When Al5Si5C5N4 (P3m1) is calculated with r2SCAN, the formation energy per atom is -0.76 eV per atom.